With HSE, we obtain for the neutral O_i defect in LiLaC2O6 [C2/c] (40-atom simulation cell) a computed widest gap near the Fermi level of 6.500 eV and a computed gap between filled and empty levels of 6.500 eV. With rVV10, we obtain for the neutral Ga_i defect in In5GaSe4S2 [P3m1] (36-atom simulation cell) a computed widest gap near the Fermi level of 0.453 eV and a computed gap between filled and empty levels of 0.000 eV. With GGA-PBEsol, we obtain for the neutral v_Ta defect in TaNbO5 [Pm] (28-atom simulation cell) (remark: doubtful: the moment doesn't fit the electron count, so bands are partly filled on this k-mesh) a computed widest gap near the Fermi level of 1.353 eV and a computed gap between filled and empty levels of 0.000 eV. Calculations on the Cl_F defect in SnFBr [P21/m] (1 out of 12) with PBEsol0 yield a computed widest gap near the Fermi level of 4.063 eV and a computed gap between filled and empty levels of 4.063 eV. With TM, we obtain for Bi substituting for Te (site 6 of 7) in ScGeSb3Te7 [P3m1] (1 in 28) a computed widest gap near the Fermi level of 0.309 eV and a computed gap between filled and empty levels of 0.000 eV. With HSE, we obtain for the neutral v_Mg defect in Mg2GeSi2O8 [C2/m] (26-atom simulation cell) a computed widest gap near the Fermi level of 2.299 eV, a computed gap between filled and empty levels of 2.299 eV, a net spin moment of the cell of 2 μB and a largest spin moment on one atom of 0.752 μB. Calculations on the neutral He_i defect in TlMnAlF6 [P312] (27-atom simulation cell) with vdW-DF2 yield a computed widest gap near the Fermi level of 2.406 eV and a computed gap between filled and empty levels of 2.406 eV. Calculations on the neutral O_i defect in SrZnSbF [P4/nmm] (32-atom simulation cell) with HSE12 yield a computed widest gap near the Fermi level of 1.222 eV and a computed gap between filled and empty levels of 1.222 eV. With HSE, we obtain for Tl2ZrBr6 [C2/m] a computed widest gap near the Fermi level of 3.564 eV and a computed gap between filled and empty levels of 3.564 eV. Calculations on Al5P4Sb [R3m] with evGW@r²SCAN yield a computed widest gap near the Fermi level of 0.744 eV and a computed gap between filled and empty levels of 0.744 eV. Calculations on NaRa2O6At [Fm-3m] with CAM-B3LYP (remark: doubtful) yield a computed widest gap near the Fermi level of 5.519 eV. With revM06, we obtain for Hg2Zn4SeTe5 [P3m1] a computed widest gap near the Fermi level of 2.199 eV and a computed gap between filled and empty levels of 2.199 eV.